Computed values

- Na3SF in Pm-3m: DFT (LDA) volume 16.0 Å³ per atom
- HfV2C2 in C2/m, C2/m ordering: DFT-PBEsol volume 11.7 Å³ per atom
- C6H6IP in P21/m: r2SCAN+D3(BJ) volume 13.4 Å³ per atom
- InAl5NAs5 in P3m1: r2SCAN+D3(BJ) volume 21.3 Å³ per atom
- NaTaI6 in C2/m, under biaxial strain of +2% in the (010) plane: r2SCAN+D3(BJ) volume 40.1 Å³ per atom
- Y2Fe2In in Cmmm, under biaxial strain of +1.6% in the (010) plane: SevenNet-l3i5 (machine-learned potential) volume 21.5 Å³ per atom
- Rh3Ni3Ru2Al8 in P4mm: DFT-PBEsol volume 12.6 Å³ per atom
- Sc2ZrNiCu2Ga3 in Amm2: DFT-PBEsol volume 15.6 Å³ per atom